Simulation summary

Pt$_{2}$ScYSb$_{2}$ (space group P-4m2, no. 115) by PBEsol → polycrystalline transverse sound velocity 2.421 km/s, Debye temperature Θ$_{D}$ from the average sound velocity 286.6 K